{"formula": "the gas-phase dissociation VH4 → VH3 + H", "xc": "PBE0-D3(BJ)//ωB97X-D3(BJ)", "remark": "not checked against measurements", "bond strength (BDE, 0 K) [eV]": 1.56}
{"formula": "bare Mo(110)", "case": "C atom (in CO; bonded to O, and to 3 Mo of the surface) of the adsorbed product of the step CoCp(CO)2 → Co(C5H5)(CO)* + CO*, coverage 0.89 per nm²", "xc": "PBEsol ΔSCF on r2SCAN+rVV10 geometries", "remark": "its lab check passed, but had no case like this; the product may have lower forms", "C 1s binding energy (referenced to the Fermi level, calibrated to one measured line) [eV]": 284.75}
{"formula": "the reaction Ru(C6H6)(tmm)(g) + 2 CH3OH(g) → Ru(s) + 5 C2H4(g) + 2 CO(g)", "case": "tmm: trimethylenemethane", "xc": "ωB97M-V with measured sublimation enthalpies", "remark": "this method missed its lab check", "reaction enthalpy at 298 K [eV]": 1.16}
{"formula": "excess Al atom in non-crystalline ZnSnO3", "case": "q = +3, mean over supercells", "xc": "PBEsol on r2SCAN geometries", "remark": "not checked against measurements; a learned potential made the glass", "diffusion barrier for 10 Å of travel starting at the global-minimum site [eV]": 2.43}
{"formula": "thermal RuAl ALD with the precursor RuCl4 pulsed before the co-reactant AlH3(N(CH3)3) on aluminum-terminated RuAl(100)", "case": "doses: 10 Pa for 2 s then 100 Pa for 10 s, with 5 s purges", "xc": "a mean-field microkinetic model on optB88-vdW//rev-vdW-DF2 (worse than guessing on published processes)", "remark": "this model missed its lab check; growth from the precursor alone may be false; some by-products' volatility is assumed; unlimited, CVD-like growth from an endless supply of gas, off the film's composition; the amount may depend on the film's assumed reach; the co-reactant alone keeps depositing its own metal", "net Al growth per cycle at 400 °C [atoms/nm²]": 56000, "net Ru growth per cycle at 400 °C [atoms/nm²]": 16}
{"formula": "a-In-Ga-O (cation ratio In:Ga = 1:1)", "case": "In atom (neighbours O at 2.13, 2.19, 2.22, 2.23, 2.23 and 2.29 Å; nearest metal Ga at 3.09 Å; 4.83 Å from the defect) at an O vacancy (charge +1; the missing O was bonded to 1 In and 2 Ga; nearest metals Ga at 1.7 Å, Ga at 1.7 Å, In at 2.6 Å, In at 3.6 Å and In at 3.9 Å)", "xc": "LAK on r2SCAN geometries", "remark": "a learned potential made the glass; this form is never the stable one in HSE06", "s-like net spin within the atom's PAW radius [electrons]": 0.002, "p-orbital spin population in the atom's PAW sphere [electrons]": 0.001, "nd↑ − nd↓ in the atom's PAW sphere [electrons]": 0.001}
{"formula": "gaseous HOBr", "case": "name: hypobromous acid", "xc": "ωB97M-V//ωB97X-D3(BJ)", "remark": "not checked against measurements", "vertical ionization potential [eV]": 10.63, "adiabatic ionization energy [eV]": 10.47, "electron affinity (vertical) [eV]": 0.13, "EA_ad (anion is a loosely bound fragment complex) [eV]": 1.86, "vertical detachment energy of the anion (weakly bound fragments) [eV]": 3.94}
{"formula": "pair of neutral He and Ru atoms in vacuum", "case": "most stable electronic state found", "xc": "scalar-relativistic r2SCAN", "excitation energy from the lowest to the next electron configuration found at 1.5 Å [eV]": 0.32, "excitation energy from the lowest to the next electron configuration found at 1.6 Å [eV]": 0.06, "excitation energy from the lowest to the next electron configuration found at 1.8 Å [eV]": 0.01, "excitation energy from the lowest to the next electron configuration found at 2 Å [eV]": 0.07, "excitation energy from the lowest to the next electron configuration found at 2.2 Å [eV]": 0.12, "excitation energy from the lowest to the next electron configuration found at 2.4 Å [eV]": 0.08}
{"formula": "InP", "case": "In monovacancy (VIn), charge -1, spin 1, about C2v symmetry, nucleus: In with 4 P at 2.53 to 2.59 Å, 4.86 Å from the atom with the most spin, mean of 4 alike", "xc": "PBEsol on HSE06 geometries", "remark": "a lower, rearranged state exists; the ground state is unsure", "integrated spin magnetization in the atom's Voronoi volume [electrons]": 0.009}
{"formula": "Ag/1H-WS2 free-standing monolayer with two adjacent top-face S monovacancies (one Ag atom)", "case": "at the transition state for crossing the sheet", "xc": "r2SCAN+rVV10", "height above the mid-plane of the sheet [Å]": -0.17, "net Bader charge of Ag [e]": -0.13, "atomic moment of silver by Hirshfeld analysis [Bohr magnetons]": 0.05, "net magnetic moment (spin) [Bohr magnetons]": 1, "shortest Ag–S interatomic distance [Å]": 2.38, "shortest Ag–W interatomic distance [Å]": 2.42}
{"formula": "the gas-phase ion-pair formation e⁻ + Ir(OAc)2 → Ir(OAc)⁺ + OAc⁻ + e⁻", "xc": "r2SCAN-D4//ωB97X-D3(BJ)", "remark": "not checked against measurements", "thermochemical threshold Eth(0 K) [eV]": 9.69}
{"formula": "reduced-density amorphous InGaZnO4 (ρ = 4.75 g cm⁻³)", "case": "pristine, quenched model 2", "xc": "r2SCAN ΔSCF", "remark": "such values missed their lab check; a learned potential made the glass", "shift in the average binding-energy separation (O 1s minus In 3d) with respect to crystalline In2O3 [eV]": 0.21, "change in the average O 1s − Ga 2p binding energy difference relative to crystalline β-Ga2O3 [eV]": -0.30, "shift in the average binding-energy separation (O 1s minus Zn 2p) with respect to crystalline ZnO [eV]": -0.28}
{"formula": "gaseous IrOF3", "case": "name: trifluorooxoiridium", "xc": "binary-encounter-Bethe (BEB) theory on Hartree-Fock orbitals with an ωB97M-V threshold", "remark": "not checked against measurements; Hartree-Fock's electronic state may differ from DFT's", "maximum of the total ionization cross section σ_ion(E) for electron collisions [Å²]": 7.96, "incident electron energy at maximum ionization cross section [eV]": 116}
{"formula": "reaction Ta(CH3C(CH2)(CH3)N)* → Ta* + CH3C(CH2)(CH3)N* on N-terminated ε-TaN(10-11)", "xc": "r2SCAN+rVV10//rev-vdW-DF2", "remark": "this method puts whole depositions too far uphill", "reaction energy at infinite separation of the adsorbed species [eV]": 0.86}
{"formula": "shorted MIM structure with TiN(001) plates and a (001)-oriented P4mm BaTiO3 insulator", "case": "17 cation planes thick, ending in TiO2, rock-salt TiN strained to fit the film, abrupt single-domain model, at the interface that the polarization points toward", "xc": "r2SCAN+rVV10", "remark": "not checked against measurements; the electrode is strained by up to 6.1%", "area-normalized count of contacts between Ti in the film and Ti in the electrode [per nm²]": 25.4, "length of the closest film–electrode Ti···Ti contact [Å]": 2.83, "mean separation of contacting Ti atoms, one in the film and one in the electrode [Å]": 2.83, "interfacial Ba–Ti contact density (Ba in the film, Ti in the electrode) [per nm²]": 25.4, "minimum d(Ba–Ti) across the interface (film Ba, electrode Ti) [Å]": 4.48, "average Ba–Ti contact length (Ba in the film, Ti in the electrode) [Å]": 4.48}
{"formula": "4H-SiC", "case": "Au-for-C substitution (AuC), at the 2b Wyckoff position with 4 Si nearest neighbours, average distance 1.88 Å", "xc": "HSE", "remark": "spin-orbit coupling matters here, and is left out; less sure for a partly filled d or f shell; the host's gap may be too narrow", "acceptor level (0/-1) above Ev [eV]": 2.80, "acceptor level (0/-1) below Ec [eV]": 0.34}